First-principles data

- pyrite-type N2Si: r2SCAN meta-GGA first-neighbor distance r(N–N) 1.47 Å, closest Si–N contact distance 1.89 Å